Computed values

PbPtF6 (R-3m) by r²SCAN -> average volume per atom 13.6 Å³ per atom
OsCsNO₃ (Pnma), (010)-oriented surface, 10.9 Å thick film by HISS+SOC (remark: doubtful: it includes the strain energy of another functional's geometry) -> surface energy 0.11 J/m2
SrScPt2Zn (I-4m2), neutral O interstitial, 25-atom cell by r²SCAN -> average DOS within approximately ±0.4 eV of the Fermi level 0.454 states/eV per atom
yttrium hafnium phosphide (Y₅HfP₆) (C2/m) by MACE-MPA-0 (machine-learned potential) -> lowest q = 0 optical phonon frequency ν_opt (minus sign if imaginary) 96.59 cm^-1